Calculated properties

H/Ge(110) (H-capped everywhere but the reacting site), band of the rock of SiH2 bonded to C and Ge (mixed with the rock of CH3 bonded to Si; one mode per cell) at the reacting site after the step SiH3CH3(g) → SiH2CH3* + H* (at two bonded surface atoms (bare Ge and bare Ge)), cell area 1.4 nm² by PBEsol (remark: the product may have lower forms) -> harmonic frequency ω 418 cm⁻¹
Langmuir–Hinshelwood reaction of Ru(acac)2 with atomic oxygen to give Ru(CH$_3$C(O)CHC(CH$_2$)O)(acac)* and OH* on the Ru(10-15) facet, acac: acetylacetonate by r²SCAN+rVV10//rev-vdW-DF2 (remark: this method puts whole depositions too far uphill) -> reaction energy E$_{rxn}$, non-interacting separate adsorbates -0.41 eV
H/Si(001)-(2×1) with one Sb atom at the nearest like surface site not directly bonded to the active site, reaction H* + H* → H2(g) (recombinative desorption) at the two atoms of one dimer (Si-H and Si-H), Sb not H-terminated, 2.36 nm² slab cell by rev-vdW-DF2//r²SCAN+rVV10 (remark: not checked against measurements) -> ΔE$_{rxn}$ (separated products) 1.96 eV, energy of reaction to the adsorbed products (desorption not included) 1.90 eV, energy of desorption of the gaseous product 0.06 eV
amorphous oxide with a metal composition of In:Ga:Zn = 3:1:2, Zn atom (neighbours O at 1.94, 1.98, 1.99 and 2.14 Å; nearest metal Zn at 2.78 Å; 3.58 Å from the defect) at an O vacancy (charge +2; the missing O was bonded to 1 In, 1 Ga and 2 Zn; nearest metals Ga at 1.9 Å, In at 2.4 Å, Zn at 2.4 Å, Zn at 2.9 Å and Zn at 3.0 Å) by r²SCAN (remark: such values missed their lab check; a learned potential made the glass; includes a lasting rearrangement of the glass; the sign means little, as η is near 1) -> nuclear quadrupole coupling constant C_Q of ⁶⁷Zn 24.1 MHz, quadrupolar asymmetry parameter η$_Q$ 0.94
amorphous oxide with a metal composition of In:Ga:Zn = 2:1:3, In atom (bonded to 6 O; 3.81 Å from the defect) at interstitial H (charge -1; as H on metal; nearest metals Zn at 1.7 Å, In at 2.0 Å, Zn at 3.0 Å, In at 3.0 Å and Zn at 3.5 Å) by r²SCAN (remark: such values missed their lab check, which had only other elements; a learned potential made the glass; usually not the lowest form at this charge) -> ¹¹⁵In quadrupole coupling C_Q (eQV_zz/h) 217 MHz, quadrupolar asymmetry parameter η$_Q$ 0.13
the gas-phase oxidative addition PtCl2(CO) + SiH2Cl2 → PtH(SiHCl2)Cl2(CO) by PW6B95-D3(BJ)//ωB97X-D3(BJ) (remark: the same calculation in ωB97M-V missed its lab check on transition metals' reaction enthalpies; a species has a lower, rearranged form) -> Δ$_r$H(298 K) -120.4 kJ mol⁻¹
ferroelectric orthorhombic ZrO$_2$, Au in an interstitial position (Au$_{i}$), growth conditions chosen to minimise the dopant's formation energy, Au chemical potential 0 eV referenced to the element by r²SCAN with HSE06 band edges (remark: a lower state may be missing; an unsure finite-size correction; not checked against measurements) -> formation energy E$_f$ of the defect with charge +4 for a Fermi level at the top of the valence band 0.03 eV
Ta-doped 2H-MoS$_2$ (P63/mmc) with 2% of Mo sites substituted (3.7×10²⁰ cm⁻³), layered bulk, neutral dopants in a periodic supercell, undoped r2SCAN+rVV10 lattice parameters, without SOC by TASK on r²SCAN+rVV10 geometries (remark: the same calculation in HSE06 missed its lab check) -> rigid-band optical effective mass of the undoped host along the c axis at the same hole density 0.874 m_0, optical mass m*$_{opt}$ normal to c (undoped host, rigid bands, same hole concentration) 0.703 m_0
gaseous i-C4H10, name: isobutane by ωB97X-D3(BJ) -> zero-point energy correction 3.603 eV
zincblende BP (F-43m), H dopant on a P site (H$_{P}$) by r²SCAN with HSE06 band edges -> charge-state transition level (+/0) referenced to the VBM 0.70 eV, charge-state transition level (+/0) under the CBM 1.26 eV, charge-state transition level (0/-) referenced to the VBM 1.41 eV, charge-state transition level (0/-) under the CBM 0.55 eV
the Σ5 (430)/(100)[001] asymmetric tilt grain boundary in fcc Ir by LAK + Landauer transport (remark: the same calculation in r2SCAN missed its lab check) -> RA 0.783 fΩ m², average electron reflection coefficient, incident from the (430) grain 61.1 %, average electron reflection coefficient, incident from the (100) grain 60.9 %, Landauer–Büttiker conductance per unit area 0.7788 ×10¹⁵ S/m²
gas-phase dissociation In(vinyl)⁺ → In⁺ + C2H3 by ωB97M-V//ωB97X-D3(BJ) (remark: not checked against measurements) -> dissociation energy (T = 0 K) 0.83 eV
gas-phase dissociative ionization e⁻ + GeMe3(CH2Ph) → GeMe2(CH2Ph)⁺ + CH3 + 2 e⁻ by r²SCAN-D4//ωB97X-D3(BJ) (remark: not checked against measurements) -> 0 K thermochemical threshold energy 9.17 eV
CH$_3$CCH$_2$(ads) → CH$_2$CCH$_2$(ads) + H(ads) on the Co(0001) surface by r²SCAN+rVV10//rev-vdW-DF2 (remark: the same calculation in rev-vdW-DF2 missed its lab check) -> reaction barrier measured from the adsorbed reactant 0.60 eV
TiBr$_4$_ads → TiBr$_3$_ads + Br_ads on aluminum-terminated Al$_3$Ti(110) by RPBE//rev-vdW-DF2 (remark: the program warned about an electronic state; no saddle was found on the path) -> maximum energy along the proposed reaction path, relative to the adsorbed reactant 0.21 eV
monoclinic Nb$_2$Se$_3$ (P2$_1$/m), r2SCAN cell and atomic positions, with c > a > b by PBEsol -> mean Fermi velocity v$_F$ 2.62 ×10⁵ m/s
gaseous GeMe, name: methylgermanium by B2GP-PLYP-D3(BJ)//ωB97X-D3(BJ) (remark: not checked against measurements) -> vertical IE 7.02 eV, adiabatic ionisation potential (AIP) 6.95 eV, vertical electron affinity EA_v 0.68 eV, EA_ad 0.75 eV, anion vertical detachment energy 0.79 eV
outward transport of oxygen atoms at the Al$_3$Ta (110) facet terminated by aluminum, θ_O = 10.0 nm⁻² (7 atoms/cell), least-bound atom, IS: lowest minimum at depth 2.15–5 Å, FS: lowest subsurface minimum at depth ≤ 2.15 Å, rest of the adlayer still adsorbed by rev-vdW-DF2 (remark: not checked against measurements) -> overall energy barrier without zero-point correction 0.19 eV, barrier zero-point correction ΔZPE 0 eV, pre-exp. factor (300 °C) 4.4e+12 s⁻¹
wurtzite InN (P6$_3$mc), Fe in an interstitial position (Fe$_{i}$) by r²SCAN with HSE06 band edges (remark: a lower state may be missing; a further charge may be stable; this method missed its lab check) -> lowest stable net charge 1 e
wurtzite ZnO (P6$_3$mc), Co dopant on a Zn site (Co$_{Zn}$), charge 0, spin 3/2, about C3v symmetry, nucleus: O with 3 Zn at 1.97 Å and 1 Co at 1.99 Å, 1.99 Å from the atom with the most spin, mean of 4 alike by DD-PBE0 on HSE06 geometries -> ¹⁷O A$_{iso}$ -12.3 MHz, anisotropic part b of the ¹⁷O hyperfine interaction (A∥ = a$_{iso}$ + 2b) -2.28 MHz, eQV_zz/h at the ¹⁷O nucleus 0.40 MHz, integrated spin magnetization in the atom's Voronoi volume 0.061 electrons
one F dopant at a first-layer Cu lattice site of the Cu(111) slab, fluorine relaxes away from the ideal site by rev-vdW-DF2 (remark: this method missed its lab check on pure metals) -> substitutional formation energy E$_f$ (μ_F from gaseous HF minus 1/2 H$_2$, μ_Cu from bulk solid Cu) 0.30 eV, solute segregation energy (zero at the corresponding site 4.1 Å deep, negative where this site is more stable) -1.51 eV
wurtzite GaN (P6$_3$mc), Si dopant on a N site (Si$_{N}$), lowest formation energy configuration for each q by HSE06 (remark: not checked against measurements) -> lowest diagonal component of the elastic dipole tensor in its principal axes, for charge state -1 and a Fermi level at the valence band edge (positive if it swells the crystal) 21.9 eV, middle principal elastic dipole moment at charge -1, Fermi level at VBM (sign convention: positive expands the crystal) 21.9 eV, P$_{max}$(q = -1, E$_F$ = E$_{VBM}$), largest eigenvalue of the elastic dipole tensor (positive = expansion) 25.7 eV
a-InGaZnO$_4$, reaction Ga-O + H2 → Ga-H + H-O of one molecule with one Ga-O bond, for cleavage of an individual 1.89 Å Ga–O bond chosen for a low-lying transition state, target Ga bearing 5 O, departing O shared by 2 Ga and 1 Zn at 96° and 149° to that bond by r²SCAN+rVV10 (remark: this method missed its lab check on reaction energies; a learned potential made the glass; other bonds change too; the search is unsure in glasses with a metal; reducing the cations instead may be far more favourable; the attacked bond doesn't fully break) -> net reaction energy E$_{rxn}$ (reference: molecule in vacuum and empty glass matrix, negative values favorable) -0.05 eV
the reaction NH3* → NH2* + H* on Si-terminated CoSi2(111) by harmonic transition-state theory on rev-vdW-DF2 (remark: this method missed its lab check on barriers; a stray imaginary mode, so a lower structure may lie near) -> log10 of the forward rate coefficient in s⁻¹ at 200 °C 5.4, log10 of the forward rate coefficient in s⁻¹ at 300 °C 6.8, log10 of the forward rate coefficient in s⁻¹ at 400 °C 7.7, log10 of the reverse rate coefficient in s⁻¹ per surface site at 300 °C, for unit coverages of the reacting species 3.8, log10 of the fraction of gas-phase collisions with the surface that lead to reaction at 300 °C -1.9
Cl atom elimination upon electron attachment to isolated AuCl(NH$_3$) yielding Au(NH$_3$)⁻ as fragments held weakly together by PBE0-D3(BJ)//ωB97X-D3(BJ) (remark: not checked against measurements) -> 0 K thermochemical threshold energy 2.53 eV
gaseous ReO3F by PBE0-D3(BJ) -> Re-O bond length (central atom to ligand) 1.683 Å, Re-F bond length (central atom to ligand) 1.833 Å, IAO charge on the central Re 2.17 e, net Bader charge on the Re center 2.99 e
amorphous oxide with a metal composition of In:Ga:Zn = 2:2:1, In atom (bonded to 4 O at 2.01 to 2.15 Å), quenched, defect-free, sample ID 1 by LAK on r²SCAN geometries (remark: such values missed their lab check, which had only other elements; a learned potential made the glass) -> ¹¹⁵In quadrupole coupling C_Q (eQV_zz/h) -283 MHz
dissociation of WOBr$_3$ into WOBr$_2$ and Br in the gas phase by ωB97M-V//ωB97X-D3(BJ) (remark: not checked against measurements; a ground state's spin is unsure) -> bond cleavage energy at 0 K 3.05 eV
vapor-phase CH$_2$FCH$_2$ splitting into neutral CH$_2$F and CH$_2$ fragments, parent molecule: 2-fluoroethyl radical by B2GP-PLYP-D3(BJ)//ωB97X-D3(BJ) (remark: not checked against measurements) -> bond cleavage energy at 0 K 4.22 eV
gas-phase reaction CH3CH2OH + Si(OCH3)(OSiH3)3 → Si(OH)(OSiH3)3 + CH3CH2OCH3, second reactant: a molecular model of a methoxy group; surface modeled: silica by r²SCAN-D4//ωB97X-D3(BJ) (remark: not checked against measurements) -> enthalpy barrier at 298 K with respect to the free reactants on the singlet potential energy surface 239.0 kJ mol⁻¹
solid Ga(C3H9As)Br3 (C3H9As has SMILES C[As](C)C), molecular solid, P21/m, 2 f.u. per primitive cell by rev-vdW-DF2 (remark: this method missed its lab check on differences between like compounds) -> zero-point energy contribution to the sublimation enthalpy -2.2 kJ mol⁻¹
fluorinated α-Al$_2$O$_3$(0001) with 15.3×10¹⁴ F/cm², reaction Al(CH3)2* + F* + CH4(g) → Al(CH3)3* + HF(g) at a top Al atom (originally bonded to 3 O and 3 F), 1.37 nm² surface cell by HSE06-D3(BJ)//r²SCAN+rVV10 (remark: not checked against measurements) -> reaction energy for uptake of the ligand 3.57 eV